Formula  Case  Method  Remark  Shortest O-Hf bond length between adsorbate and surface [angstrom]  Shortest O-H···O hydrogen bond length, from the adsorbate's H to the acceptor [angstrom]  Largest adsorption-induced change in O-H bond length [angstrom]  Largest adsorption-induced change in C-O bond length [angstrom]  Largest adsorption-induced change in C-H bond length [angstrom]
acetic acid adsorbed on amorphous HfO2 with 6.7 OH per nm²  molecularly adsorbed at 0.84 per nm²  r2SCAN+rVV10  one small patch, and a learned potential made the glass  2.34  1.51  0.067  -0.052  0.006